HSE gives Al_Hf in baddeleyite-type HfO2 (charge +1) (remark: rough, as a distortion around the defect is nearly unstable) an Al–O stretching force constant for the 7th nearest O atom of 0.3 eV/Å².